Calculated properties

hexagonal dihafnium sulfide in P6_3/mmc (+2.25% shear strain between [0001] and [11-20]) was studied in SOGGA (remark: doubtful), where its density of states N(E) averaged over approximately EF ± 0.2 eV equals 0.445 states/eV per atom. LiMnBi in P4/nmm (on the lattice of LiMnSb) was studied in HSE, where its density of states N(E) averaged over approximately EF ± 0.2 eV equals 0.133 states/eV per atom, its spin polarization near the Fermi level equals -24.84 % and its maximum local spin moment equals 4.540 μ_B. rhombohedral Ca2Co3Ag in R-3m was studied in HSE, where its density of states N(E) averaged over approximately EF ± 0.2 eV equals 0.281 states/eV per atom, its spin polarization near the Fermi level equals 2.74 % and its maximum local spin moment equals 1.940 μ_B. trigonal VZrS2Se2 in P-3m1 (at 3 GPa) was studied in DFT-LDA (remark: doubtful: the average over energy may be far from the value at the Fermi level itself, and can even change the other way), where its density of states N(E) averaged over approximately EF ± 0.2 eV equals 0.446 states/eV per atom and its spin polarization near the Fermi level equals 8.15 %. tetragonal RuIrNi3Al5 in P4mm (+3% biaxial strain in the (001) plane) was studied in DFT-LDA, where its density of states N(E) averaged over approximately EF ± 0.2 eV equals 0.339 states/eV per atom. TaNbRh6 in P4/mmm was studied in AM05, where its density of states N(E) averaged over approximately EF ± 0.2 eV equals 0.531 states/eV per atom. Within r²SCAN, cubic TiPdNi4 in F-43m is found to have a density of states N(E) averaged over approximately EF ± 0.2 eV of 0.959 states/eV per atom. hexagonal La2PdAs2 in P6_3/mmc (+3% biaxial strain in the (0001) plane) was studied in r2SCAN+rVV10, where its density of states N(E) averaged over approximately EF ± 0.2 eV equals 0.088 states/eV per atom. Within r2SCAN+SOC, monoclinic Ag7Pb3 in C2/m (at 5 GPa) is found to have a density of states N(E) averaged over approximately EF ± 0.2 eV of 0.291 states/eV per atom. cubic Rb2CuTlF6 in Fm-3m was studied in vdW-DF2, where its density of states N(E) averaged over approximately EF ± 0.2 eV equals 0.372 states/eV per atom and its maximum local spin moment equals 0.000 μ_B. cubic Cr6PdGa in Pm-3 was studied in PBEsol+SOC, where its density of states N(E) averaged over approximately EF ± 0.2 eV equals 0.954 states/eV per atom. orthorhombic Ti3NbCN2 in Imm2 was studied in r²SCAN, where its density of states N(E) averaged over approximately EF ± 0.2 eV equals 0.554 states/eV per atom. cubic La6C2SnSb in Fm-3m was studied in r²SCAN, where its density of states N(E) averaged over approximately EF ± 0.2 eV equals 0.610 states/eV per atom, its Voigt–Reuss–Hill shear modulus equals 42.69 GPa, its isotropic Young's modulus in the Voigt–Reuss–Hill (VRH) scheme equals 105.5 GPa, its elastic constant C11 equals 138.1 GPa, its elastic constant C12 equals 30.69 GPa and its elastic constant C44 equals 36.60 GPa. orthorhombic CaLaGaGe in Amm2 (on the lattice of CaLaGaSi) was studied in DFT-LDA, where its density of states N(E) averaged over approximately EF ± 0.2 eV equals 0.500 states/eV per atom and its average Fermi velocity equals 3.080 10⁵ m/s. Within MS2, hexagonal ordered Sn0.5Ge0.5 in P6_3/mmc is found to have a density of states N(E) averaged over approximately EF ± 0.2 eV of 0.531 states/eV per atom and an average Fermi velocity of 9.866 10⁵ m/s. CaScSb2 in I4/mmm (+1.2% biaxial strain in the (001) plane) was studied in DFT-LDA, where its density of states N(E) averaged over approximately EF ± 0.2 eV equals 0.721 states/eV per atom, its elastic strain energy equals 1.891 meV per atom and its mean in-plane stress (negative in compression) equals 1.123 GPa. tetragonal CaCrO2 in P4/mmm was studied in r²SCAN (remark: not the ground state), where its density of states N(E) averaged over approximately EF ± 0.2 eV equals 0.364 states/eV per atom, its average Fermi velocity equals 2.833 10⁵ m/s and its maximum local spin moment equals 3.109 μ_B. rhombohedral Lu2C in R-3m (on the lattice of Y2C) was studied in PBEsol+SOC, where its density of states N(E) averaged over approximately EF ± 0.2 eV equals 0.779 states/eV per atom. Within LAK, orthorhombic Zr3Ga4 in Immm is found to have a density of states N(E) averaged over approximately EF ± 0.2 eV of 0.403 states/eV per atom. Within HSE, tetragonal AgSc2CSn in P4/mmm (on the lattice of MgSc2CSn) is found to have a density of states N(E) averaged over approximately EF ± 0.2 eV of 0.268 states/eV per atom. tetragonal GdCuSi in P4/nmm was studied in GGA-PBEsol, where its density of states N(E) averaged over approximately EF ± 0.2 eV equals 0.377 states/eV per atom, its spin polarization near the Fermi level equals 16.55 % and its maximum local spin moment equals 6.867 μ_B. V2MoO6 in P-31m was studied in r²SCAN, where its density of states N(E) averaged over approximately EF ± 0.2 eV equals 0.271 states/eV per atom, its spin polarization near the Fermi level equals 100 % and its maximum local spin moment equals 1.461 μ_B. trigonal ordered Zr1.5Ti0.5CPb in P3m1 was studied in SOGGA11, where its density of states N(E) averaged over approximately EF ± 0.2 eV equals 0.479 states/eV per atom. Within DFT-LDA, tetragonal Hf2NbSb in P4/mmm is found to have a density of states N(E) averaged over approximately EF ± 0.2 eV of 0.642 states/eV per atom and an average Fermi velocity of 4.181 10⁵ m/s.